Simulation summary

With PET-MAD-S 1.6 (machine-learned potential), we obtain for a N substitutional on P in InGa3P2As2 (No. 115) (1 out of 8) a substitution energy E_sub of 1.41 eV.
With DFT-PBEsol, we obtain for a Sn substitutional on Ga (site 1 of 3) in In3Ga3P5As (No. 6) (1 out of 6) (remark: doubtful) a substitution energy E_sub of 1.09 eV.
With MACE-MPA-0 (machine-learned potential), we obtain for a Sn substitutional on Pt in Pt2Si (No. 139) (1 out of 16) (remark: doubtful: it relaxed to a cell whose proportions differ from the given one's by over 8%) a substitution energy E_sub of 2.45 eV.
Calculations on a Cu substitutional on Ru in TbRuGa3 (No. 221) (1 out of 6) with DFT-r2SCAN (remark: doubtful: the cells may be in different spin or electronic states, so their differences needn't come from the stated change) yield a substitution energy E_sub of -0.37 eV.
Calculations on a Pt substitutional on Ir in NaPbIrH6 (No. 216) (1 out of 4) with PET-OMat-S (machine-learned potential) yield a substitution energy E_sub of 0.62 eV.
With r2SCAN+D3(BJ)-ATM, we obtain for a Zn substitutional on Cd (next to 1 S and 3 Se) in MgCd5S2Se4 (No. 146) (1 out of 10) a substitution energy E_sub of -0.19 eV.
Calculations on P substituting for Se (site 2 of 4) in HfZrSn2Se8 (P-3m1) (1 in 24) with vdW-DF2 (remark: doubtful) yield a substitution energy E_sub of 1.61 eV.
Calculations on a Cl substitutional on Se in CdHg3Se4 (No. 121) (1 out of 16) with mBEEF (remark: doubtful: it includes the strain energy of another functional's geometry) yield a substitution energy E_sub of -0.57 eV.
Calculations on Nb substituting for W (6-fold site) in a sheet of WSTe (1 in 12) with MACE-MPA-0 (machine-learned potential) yield a substitution energy E_sub of -1.35 eV.
Calculations on a Bi substitutional on Hf (next to 3 N) in Hf3Zr3CN3 (No. 8) (1 out of 9) with r2SCAN+SOC (remark: doubtful: it includes the strain energy of another functional's geometry) yield a substitution energy E_sub of 2.41 eV.
With DFT-r2SCAN, we obtain for a Bi substitutional on Pb (site 2 of 2) in Pb2TiSnO6 (No. 146) (1 out of 8) a substitution energy E_sub of 1.81 eV.
With PET-MAD-S 1.6 (machine-learned potential), we obtain for a Nb substitutional on Zr in ScZrBi (No. 139) (1 out of 10) a substitution energy E_sub of 0.53 eV.